Calculated properties

Task: estimate the r2SCAN meta-GGA result for tetragonal Pd12SnBi3 (P4/mmm).
Answer: mean Bader charge (Pd) -0.23 e, mean Bader charge (Sn) 0.86 e and mean Bader charge (Bi) 0.65 e